Q: What does ωB97M-V//ωB97X-D3(BJ) give for the gas-phase ion-pair formation e⁻ + InH2(OiPr) → InH2⁻ + OiPr⁺ (rearranged) + e⁻ (remark: not checked against measurements)?
A: The thermochemical onset at 0 K is 7.59 eV.

Q: What does B2GP-PLYP-D3(BJ)//ωB97X-D3(BJ) give for the gas-phase ion-pair formation e⁻ + BMe(NEtMe) → BMe⁺ + NEtMe⁻ + e⁻ (remark: not checked against measurements)?
A: The thermochemical onset at 0 K is 12.23 eV.

Q: What does ωB97M-V//ωB97X-D3(BJ) give for ion-pair production in the gas phase (e + SeBr4 → SeBr3⁺ + Br⁻ + e) (remark: not checked against measurements)?
A: The thermochemical onset at 0 K is 5.70 eV.

Task: estimate the PBE0-D3(BJ)//ωB97X-D3(BJ) result for the gas-phase ion-pair formation e⁻ + C2F5CH=CH2 → CF3CF2CHCH⁺ (rearranged) + H⁻ + e⁻ (parent molecule: 3,3,4,4,4-pentafluoro-1-butene) (remark: not checked against measurements).
Answer: thermochemical onset at 0 K 12.46 eV

Q: What does PBE0-D3(BJ)//ωB97X-D3(BJ) give for the gas-phase dissociative electron attachment e⁻ + Al(vinyl)Cl2 → AlCl2⁻ + C2H3 (remark: not checked against measurements)?
A: The thermochemical onset at 0 K is 1.54 eV.

Task: estimate the CCSD(T)//ωB97X-D3(BJ) result for the gas-phase dissociative electron attachment e⁻ + MoO2Br2 → MoO2Br⁻ + Br (remark: not checked against measurements; some of this molecule's thresholds have a large triples correction; a ground state's spin is unsure).
Answer: thermochemical onset at 0 K 1.09 eV

Q: What does CCSD(T)//ωB97X-D3(BJ) give for the reaction SiF(OH)(g) + e⁻ → Si(OH)(g) + F⁻(g) (remark: not checked against measurements)?
A: The thermochemical onset at 0 K is 3.19 eV.

Task: estimate the PBE0-D3(BJ)//ωB97X-D3(BJ) result for the gas-phase dissociative electron attachment e⁻ + ReO2(NMe2) → ReO(NMe2) + O⁻ (remark: not checked against measurements).
Answer: thermochemical onset at 0 K 5.78 eV

Q: What does PBE0-D3(BJ)//ωB97X-D3(BJ) give for Rh(CO)3⁺ formation from gas-phase RhI(CO)3 (e⁻ + RhI(CO)3 → Rh(CO)3⁺ + I + 2e⁻) (remark: not checked against measurements)?
A: The thermochemical onset at 0 K is 10.24 eV.

Task: estimate the r2SCAN-D4//ωB97X-D3(BJ) result for the gas-phase electron-impact dissociative ionization e + InCl2(OSiH3) → InCl2⁺ + SiH3O + 2e (remark: not checked against measurements).
Answer: thermochemical onset at 0 K 11.66 eV

Q: What does PBE0-D3(BJ)//ωB97X-D3(BJ) give for the gas-phase dipolar dissociation e⁻ + Mo(CO)4(NH3) → Mo(CO)3(NH3)⁻ + CO⁺ + e⁻ (remark: not checked against measurements)?
A: The thermochemical onset at 0 K is 14.81 eV.

Task: estimate the r2SCAN-D4//ωB97X-D3(BJ) result for Sb⁻ formation from gaseous Sb(CF3) by electron attachment with loss of neutral CF3 (remark: not checked against measurements).
Answer: thermochemical onset at 0 K 0.88 eV

Q: What does CCSD(T)//ωB97X-D3(BJ) give for the gas-phase dissociative ionization e⁻ + SiH2(nPr) → SiH2⁺ + nPr + 2 e⁻ (remark: not checked against measurements)?
A: The thermochemical onset at 0 K is 11.70 eV.

Q: What does ωB97M-V//ωB97X-D3(BJ) give for the gas-phase dissociative electron attachment e⁻ + PH2F → PHF + H⁻ (remark: not checked against measurements)?
A: The thermochemical onset at 0 K is 2.56 eV.

Q: What does B2GP-PLYP-D3(BJ)//ωB97X-D3(BJ) give for the gas-phase ion-pair formation e⁻ + ZnEtF → ZnEt⁺ + F⁻ + e⁻ (remark: not checked against measurements)?
A: The thermochemical onset at 0 K is 9.02 eV.

Q: What does ωB97M-V//ωB97X-D3(BJ) give for the ZnH⁻ + OH channel of dissociative attachment to ZnH(OH) in the gas phase (remark: not checked against measurements)?
A: The thermochemical onset at 0 K is 3.52 eV.